Simulation summary

Ta incorporated on the S sublattice (TaS) in hexagonal CaSO<sub>4</sub> [#181] (1 out of 6) was studied in AM05 (remark: doubtful: it includes the strain energy of another functional's geometry), where its substitution energy E<sub>sub</sub> equals -1.3 eV.